Simulation summary

When the Nb-Ba pair (Nb_Hf–Ba_Hf) in monoclinic hafnium oxide (space group P2₁/c, No. 14) (q = -2, S = 1/2, approximately C1 symmetry) is calculated with r2SCAN on HSE06 geometries, the N↑ − N↓ summed over all Ba atoms is 0.00 electrons, the N↑ − N↓ summed over all Hf atoms is 0.06 electrons, the N↑ − N↓ summed over all Nb atoms is 0.73 electrons and the N↑ − N↓ summed over all O atoms is 0.21 electrons.